r²SCAN+rVV10 gives tetragonal Ta₂N₃ (P4̄m2) a magnetic moment of 0.0 μB/atom.